According to LC-ωPBE-D3(BJ)/SMD//B3LYP-D4, the Ge-O hydrolysis step in acidic wet etching of GeO2 (modeled by the Ge(OH)3-OGe(OH)3 cluster) with aqueous H3O⁺ (extra explicit waters: 2, etchant: 1 M, mechanism: associative, path: alternative to the lowest found) (remark: this method missed its lab check; probably too high, as the hydronium must stay beside the bond) has a Gibbs energy barrier at 25 °C (largest rise from the reactants or any minimum reached first) of 59.4 kJ/mol.

At the ωB97M-V/C-PCM//B3LYP-D4 level, the HF/H3O⁺-driven Si-O bond-breaking step of SiF2-O within the strained SiO2 model ring SiF2O(SiH2O), in water (associative mechanism, not the lowest pathway located, 3 additional explicit waters, preformed etchant complex at 1 mol/L) (remark: this method missed its lab check; rough, as a constrained structure stands in for a saddle) shows a Gibbs energy barrier at 25 °C (largest rise from the reactants or any minimum reached first) of 36.8 kJ/mol.